bare TiN(100) surface, surface Ti atom (bonded to 5 N, and to S of the adsorbate; 0.1 Å below the adsorbate-free surface's top heavy atom) beside intact adsorbed MeSH, coverage 0.86 per nm² / RPBE ΔSCF on r²SCAN+rVV10 geometries (remark: its lab check passed, but had no case like this; its calibration, in a metal, may not carry over) / Ti 2p3/2 binding energy (referenced to the Fermi level, calibrated to one measured line): 454.80 eV